formula & symmetry & case & theory & result \\
\hline
Ta₂W₂Co & I4/mmm, tetragonal & keeping the Ta₂W₂Ru lattice & DFT-LDA & calculated electronic band gap 0.00 eV \\
Li6FeO4 & P1 & - & r²SCAN & max. atomic spin moment ms 3.480 Bohr magnetons \\
Hf₄CdC₃ & P6₃/mmc, hexagonal & - & r²SCAN & near-Fermi-level density of states (DOS, window half-width ≈ 0.4 eV) 0.248 states/eV per atom \\
Ti3V2N4 & C2/m & at 8 GPa & HSE & calculated electronic band gap 0.00 eV \\